revPBE gives ordered Ge0.75Si0.25 (11-20) (#156) (slab thickness 6.0 Å, H-passivated) an electron affinity of 2.87 eV. DFT (LDA) gives the (11-20) surface of wurtzite MgO (P63mc) (6.6 Å film) an electron affinity of 2.99 eV. In experiments on MgO (Fm-3m), the electron affinity is 1 eV.